{"formula": "gaseous IrCp(thf)⁺", "case": "doublet, cation of: (cyclopentadienyl)(tetrahydrofuran)iridium", "xc": "ωB97X-D3(BJ)", "distance from the Ir centre to the nearest ligand C atom [angstrom]": 2.105, "max. central atom-ligand distance d(Ir-C) [angstrom]": 2.256, "d(Ir–O) [angstrom]": 2.042, "angle at Ir between the Cp ring center and O [deg]": 152}
{"formula": "MoO2Cl2 adsorbed on Ir(111), with a quarter layer of O in fcc hollows (2×2)", "case": "coverage 0.98 per nm², intact", "xc": "r²SCAN+rVV10", "remark": "a bond of the surface opens", "sum of the net atomic Bader charges over the adsorbate [e]": -0.06, "Φ(with adsorbate) − Φ(without adsorbate) [eV]": 0.28}
{"formula": "HfZrO4", "sg": "P21", "case": "interstitial Ti, an ordered alloy", "xc": "r²SCAN with HSE06 band edges", "remark": "a lower state may be missing; less sure for a partly filled d or f shell; the host's gap may be too narrow", "(3+/2+) triple donor level above the valence band [eV]": 3.28, "(3+/2+) triple donor level below the conduction band [eV]": 2.42}
{"formula": "initially clean Ge(100)-p(2×2) with buckled dimers after adsorption of 0.8 HCl molecules per nm²", "case": "surface unit cell of 1.28 nm²", "xc": "RPBE//r²SCAN+rVV10", "remark": "r2SCAN+rVV10 missed its lab check on level shifts", "vacuum level offset between the modified and unmodified surfaces (modified minus unmodified), referenced to the bulk-like region of the slab [eV]": 0.31}
{"formula": "AbbA CbA structure of the antiparallel (AP) bilayer with SnSe2 above GaSe", "case": "stacking written from the bottom layer up, anion sites capitalized, lattice mismatch fully accommodated by strain", "xc": "HSE06 on r²SCAN+rVV10 geometries", "remark": "not checked against measurements", "VBM relative to the vacuum level above (at 0.21 of the way from Γ to K) [eV]": -6.175, "proportion of the valence-band-edge state localised in layer 1 from the bottom [%]": 85, "proportion of the valence-band-edge state localised in layer 2 from the bottom [%]": 15, "conduction band edge at M with respect to the vacuum level above the slab [eV]": -5.015, "layer-projected weight of the conduction band minimum (CBM) on layer 1 from the bottom [%]": 3, "layer-projected weight of the conduction band minimum (CBM) on layer 2 from the bottom [%]": 97}
{"formula": "2H-AlN", "case": "vacant Al lattice site, charge state -3", "xc": "PBEsol", "remark": "a lower structure may have been missed; this charge state may not be the stable one", "vacancy–N distance (3 nearest N atoms) [angstrom]": 2.06, "distance of the 4th nearest nitrogen atom from the vacant lattice site [angstrom]": 2.23}
{"formula": "Ni(CH2CHCH2)2* → Ni(CH2CHCH2)* + CH2CHCH2* on Ni(111)", "xc": "harmonic transition-state theory on optB88-vdW//rev-vdW-DF2", "remark": "the same calculation in rev-vdW-DF2 missed its lab check on barriers; close to its periodic image, so may depend on the cell's size; it probably has a faster way to split; DFT didn't follow the whole path", "lg(k_fwd/s⁻¹) at 200 °C": 10.2, "lg(k_fwd/s⁻¹) at 300 °C": 10.7, "lg(k_fwd/s⁻¹) at 400 °C": 11.1, "log10 of the site-normalized backward rate constant in s⁻¹ at unit coverages, 300 °C": 7.7, "reactive sticking coefficient at 300 °C (log10)": 0.0}
{"formula": "amorphous HfO2 with 6.7 OH per nm²", "case": "reaction O-H* + HfI4 → O-HfI3* + HI at a full inhibitor layer of bis(dimethylamino)dimethylsilane (bound by SiMe2(NMe2)2 + H* → SiC4H12N* + C2H7N; 1.7 per nm²), less one molecule per cell,, 1.19 nm² cell, gas at 10 Pa", "xc": "transition-state theory on HSE06-D3(BJ)//r²SCAN+rVV10", "remark": "not checked against measurements; from a constrained structure, not a true saddle; one patch of a glass that a learned potential made; the top may be a constrained point on the way into the layer; with estimated vibrations", "Arrhenius Ea of the reaction from the adsorbed state at 250 °C [eV]": 0.16, "log10 of the rate constant from the adsorbed state in s⁻¹ at 250 °C": 11.9, "log10 γ (γ = reaction probability per collision) at 250 °C": 0.0}
{"formula": "reaction Rh(acac)3* → Rh(CH3C(O)CHC(CH2)O)(acac)2* + H* on Rh(111) precovered with 5.7 CO per nm²", "case": "1.57 nm² cell, acac: acetylacetonate", "xc": "RPBE//rev-vdW-DF2", "remark": "the reactant is unbound in this method, so this means little", "activation energy (Ea) relative to the adsorbed reactant state [eV]": 0.42}
{"formula": "YNi4Si", "sg": "Cmmm", "case": "axes c < a < b", "xc": "r2SCAN", "lattice parameter a [angstrom]": 5.027, "lattice parameter b [angstrom]": 8.121, "unit cell dimension c [angstrom]": 3.909}
{"formula": "bare (0001)-oriented ruthenium surface", "case": "Hf atom (in C13H17HfO; bonded to O and 10 C, and to 2 Ru of the surface) of reacted Hf(MeCp)2Me(OMe) (split into C13H17HfO (on Ru) and CH3 (on Ru)), coverage 0.63 × 10¹⁴ cm⁻²", "xc": "PBEsol ΔSCF on r²SCAN+rVV10 geometries", "remark": "its lab check passed, but had no case like this; its calibration, in a metal, may not carry over; other products may be lower; less sure for a transition metal in a compound", "hafnium 4f7/2 electron binding energy below the Fermi level after calibration against a single experimental peak [eV]": 15.57}
{"formula": "zinc-blende InP", "sg": "F-43m", "case": "H in an interstitial position, charge state +1, free-carrier scattering neglected, defect concentration 1 × 10²⁰ cm⁻³", "xc": "r²SCAN + T-matrix and Boltzmann transport", "remark": "this method missed its lab check on dopants that give free carriers; the defect's scattering is probably a little low; rough, as an atom is too loosely held to be harmonic", "mean phonon relaxation rate due to defect scattering at 0.5 THz [ns⁻¹]": 0.24, "mean phonon relaxation rate due to defect scattering at 1 THz [ns⁻¹]": 14, "mean phonon relaxation rate due to defect scattering at 1.5 THz [ns⁻¹]": 79, "mean phonon relaxation rate due to defect scattering at 2 THz [ns⁻¹]": 44, "mean phonon relaxation rate due to defect scattering at 3 THz [ns⁻¹]": 37}